r2SCAN run on MnCoGe2 (Pmn21) finished: density = 6.94 g/cm3, signed distance to the hull of all other phases (positive above) = 59 meV/atom, E_coh = 4.05 eV per atom, electronic DOS g(EF) = 0.17 per eV per atom
r2SCAN run on cubic Ti3VFe4Sb4 (#215) finished: density = 7.07 g/cm3, signed distance to the hull of all other phases (positive above) = 36 meV/atom, E_coh = 4.27 eV per atom, electronic DOS g(EF) = 0.50 per eV per atom
r2SCAN+D4 run on rhombohedral antimony (#166) finished: density = 6.11 g/cm3, signed distance to the hull of all other phases (positive above) = 36 meV/atom, electronic DOS g(EF) = 0.14 per eV per atom [experiment: Sb (hexagonal, R-3m): density = 6.69 g/cm³ (293 K)]
r2SCAN run on cubic LiNbRu2 (#225) finished: density = 8.95 g/cm3, signed distance to the hull of all other phases (positive above) = 96 meV/atom, E_coh = 5.27 eV per atom, electronic DOS g(EF) = 0.83 per eV per atom
r2SCAN+rVV10 run on orthorhombic La2PdS5 (#26) finished: density = 5.18 g/cm3, signed distance to the hull of all other phases (positive above) = 58 meV/atom, E_coh = 5.23 eV per atom
r2SCAN run on rhombohedral La4Rh3Se (#166) finished: density = 7.37 g/cm3, electronic DOS g(EF) = 0.358 per eV per atom
r2SCAN+rVV10 run on orthorhombic Fr5BiH2 (#65) finished: density = 6.29 g/cm3, signed distance to the hull of all other phases (positive above) = 0 meV/atom
r2SCAN run on orthorhombic Fe5Al6 (#71) finished: density = 5.02 g/cm3, signed distance to the hull of all other phases (positive above) = 48 meV/atom, E_coh = 4.28 eV per atom, electronic DOS g(EF) = 0.40 per eV per atom
r2SCAN+rVV10 run on TiMoSe2S2 (P3m1) finished: density = 5.02 g/cm3, signed distance to the hull of all other phases (positive above) = 23 meV/atom, E_coh = 4.87 eV per atom, electronic DOS g(EF) = 0.15 per eV per atom
r2SCAN run on MnScN2 (I41/amd) finished: density = 5.15 g/cm3, signed distance to the hull of all other phases (positive above) = 39 meV/atom, E_coh = 5.55 eV per atom, electronic DOS g(EF) = 0.17 per eV per atom
r2SCAN run on monoclinic BaSnMoO6 (#7) finished: density = 5.32 g/cm3, signed distance to the hull of all other phases (positive above) = 104 meV/atom, E_coh = 5.47 eV per atom
r2SCAN run on hexagonal Y3NiBS7 (#173) finished: density = 4.06 g/cm3, signed distance to the hull of all other phases (positive above) = 7 meV/atom, E_coh = 5.34 eV per atom
r2SCAN+rVV10 run on orthorhombic Y2Mn3P4 (#62) finished: density = 4.31 g/cm3, signed distance to the hull of all other phases (positive above) = 64 meV/atom, E_coh = 4.80 eV per atom, electronic DOS g(EF) = 0.15 per eV per atom
r2SCAN run on cubic MoCrGa8 (#221) finished: density = 6.26 g/cm3, signed distance to the hull of all other phases (positive above) = 0 meV/atom, E_coh = 3.32 eV per atom, electronic DOS g(EF) = 0.06 per eV per atom
r2SCAN+rVV10 run on Sr2YBiSe5 (Pnma) finished: density = 5.50 g/cm3, signed distance to the hull of all other phases (positive above) = 38 meV/atom, E_coh = 4.47 eV per atom
r2SCAN+U run on CoMn2O5 (Pm) finished: density = 5.18 g/cm3, signed distance to the hull of all other phases (positive above) = 14 meV/atom
r2SCAN run on trigonal BaOs2O6 (#162) finished: density = 7.43 g/cm3, signed distance to the hull of all other phases (positive above) = 36 meV/atom, E_coh = 5.59 eV per atom
r2SCAN+rVV10 run on monoclinic Zr2Ag9As5 (#11), no spin finished: density = 8.59 g/cm3, E_coh = 3.79 eV per atom, electronic DOS g(EF) = 0.214 per eV per atom
r2SCAN run on orthorhombic Ti2VGa (#63) finished: density = 5.72 g/cm3, signed distance to the hull of all other phases (positive above) = -8 meV/atom, E_coh = 4.57 eV per atom, electronic DOS g(EF) = 0.64 per eV per atom
r2SCAN+rVV10 run on triclinic GeBPO5 (#2) finished: density = 3.14 g/cm3, signed distance to the hull of all other phases (positive above) = 60 meV/atom, E_coh = 5.71 eV per atom
r2SCAN run on monoclinic LaYIrO5 (#10) finished: density = 7.25 g/cm3, signed distance to the hull of all other phases (positive above) = 60 meV/atom, E_coh = 6.36 eV per atom, electronic DOS g(EF) = 0.13 per eV per atom
r2SCAN+rVV10 run on orthorhombic Be3Bi2P4 (#33) finished: density = 5.28 g/cm3, signed distance to the hull of all other phases (positive above) = 247 meV/atom, E_coh = 3.48 eV per atom
r2SCAN+rVV10 run on monoclinic Mg4Si2O7(OH)2·H2O (#8) finished: density = 2.32 g/cm3, signed distance to the hull of all other phases (positive above) = 74 meV/atom, E_coh = 5.19 eV per atom
PBEsol run on cubic YZn11 (#221) finished: density = 7.36 g/cm3, signed distance to the hull of all other phases (positive above) = -1 meV/atom, electronic DOS g(EF) = 0.22 per eV per atom